## NiCu in P-3m1
DFT (PBE) results
atomic volume: 11.4 Å3/atom

## TaWCN in Pmm2
r2SCAN meta-GGA results
a-axis lattice constant: 2.862 Å
b: 2.936 Å
length of lattice vector c: 10.14 Å
volumetric mass density: 15.23 g cm⁻³
⟨dNN⟩: 2.212 Å
average nearest-neighbor distance around Ta (CN = 6): 2.223 Å

## Ti2PdPtGeSi in P-4m2, superlattice with a 2 + 2 repeat
PET-MAD-S 1.6+D3(BJ) (machine-learned potential) results
G_Hill: 64.44 GPa
polycrystalline Young's modulus (Hill): 170.3 GPa
elastic stiffness c11: 256.4 GPa
elastic stiffness c12: 92.39 GPa
elastic stiffness c13: 128.1 GPa
elastic stiffness c33: 219.4 GPa

## NaLiTa2O6 in R3
DFT-LDA results
enthalpy of formation: -3.01 eV per atom

## InGaSSe, atomically thin sheet, bilayer, one layer rotated by 180°, S directly above Ga
r²SCAN+D3(BJ) results
remark: doubtful
EA: 3.88 eV

## CsCl-type LiAg
vdW-DF results
electronic density of states near the Fermi level (within about 0.4 eV): 0.293 states/eV per atom
G_Hill: 19.30 GPa
polycrystalline Young's modulus (Hill): 50.87 GPa
elastic stiffness c11: 57.48 GPa

## Hf2TiCrN4 in P-3m1, superlattice with a 1 + 1 repeat
DFT (PBE) results
net spin moment: 0.30 Bohr magnetons per atom

## RuFe2 in Fmmm
revTPSS results
remark: doubtful: it includes the strain energy of another functional's geometry
enthalpy of formation: 0.20 eV per atom

## AgCuNiSn in Pm
DFT (PBEsol) results
enthalpy of formation: 0.01 eV per atom

## LiSbSe2 in Pmmn
DFT (PBE) results
remark: doubtful
harmonic average of the effective mass of holes over crystal directions: 0.059 m_e

## CdZn3SeSTe2 in P3m1, superlattice with a 1 + 1 repeat
PET-OMat-S+D3(BJ) (machine-learned potential) results
compression modulus: 51 GPa

## WMoSe2S2 in P-6m2, superlattice with a 4 + 4 repeat
DFT-LDA results
harmonic average of the effective mass of holes over crystal directions: 0.768 m_e

## PtS2, atomically thin sheet
rev-vdW-DF2 results
EA: 4.65 eV

## MnNiSeTe in P3m1
revTPSS results
remark: doubtful
electronic density of states near the Fermi level (within about 0.4 eV): 0.431 states/eV per atom
spin polarisation near the Fermi level: 35.14 %
maximum local spin moment: 3.880 μ_B

## GaSe, atomically thin sheet, 180°-twisted bilayer with Se in the hollow position
PET-MAD-S 1.6+D3(BJ) (machine-learned potential) results
bilayer binding energy: 0.292 J/m²

## cubic GaP
GW (G0W0 from PBE) results
computed bandgap: 2.08 eV
measured: band gap 2.26 eV (approximate)

## Ag in Fm-3m
DFT (PBE) results
computed bandgap: 0.00 eV
measured: band gap 0 eV (a metal, no gap)

## Ni7Sn4 in P-6m2
MACE-MPA-0 (machine-learned potential) results
enthalpy of formation: -0.18 eV per atom

## Y3Si2F in P-4m2
DFT (PBEsol) results
a-axis lattice constant: 3.905 Å
length of lattice vector c: 8.938 Å
volumetric mass density: 4.165 g cm⁻³
⟨dNN⟩: 2.593 Å
average nearest-neighbor distance around Si (CN = 8): 2.973 Å

## CdSiSeTe2, atomically thin sheet
rev-vdW-DF2 results
remark: doubtful
electronic density of states near the Fermi level (within about 0.2 eV): 0.375 states/eV per atom

## KNaLi2Te2 in Pccm, superlattice with a 2 + 2 repeat
MACE-MPA-0+D3(BJ) (machine-learned potential) results
compression modulus: 27 GPa

## Sn2Ge2SSeTe2 in Pm, 4 + 4 superlattice
r²SCAN+rVV10 results
atomic volume: 27.5 Å3/atom

## HfTiC2 in C2/m
DFT (PBE) results
electronic density of states near the Fermi level (within about 0.4 eV): 0.162 states/eV per atom

## TiVCN in P4/mmm
PET-OMat-S (machine-learned potential) results
enthalpy of formation: -1.01 eV per atom

## Cd4BiAsCl2 in P3m1, superlattice with a 2 + 2 repeat
PW91 results
remark: doubtful
electronic density of states near the Fermi level (within about 0.4 eV): 0.187 states/eV per atom

## PbBr2, atomically thin sheet
r²SCAN+rVV10 results
EA: 4.10 eV

## GeBi2Te4, sheet, two layers, parallel, Te over Bi
rev-vdW-DF2 results
bilayer binding energy: 0.294 J/m²

## Ta2W2GeSi7 in Imm2, 1 + 1 superlattice
SevenNet-l3i5 (machine-learned potential) results
atomic volume: 14.4 Å3/atom

## YCl, atomically thin sheet, bilayer, parallel stacking, Cl over Y
PBE+D3(BJ) results
WF: 4.77 eV

## TaS2, atomically thin sheet, untwisted bilayer, S facing a hollow of the other layer
PBE+D3(BJ) results
electronic density of states near the Fermi level (within about 0.2 eV): 0.738 states/eV per atom
bilayer binding energy: 0.522 J/m²

## InGaTe2, atomically thin sheet, bilayer, one layer rotated by 180°, Te directly above Ga
PBE+D3(BJ) results
bilayer binding energy: 0.302 J/m²

## Mo2P2O in R-3m
DFT (PBEsol) results
atomic volume: 17.7 Å3/atom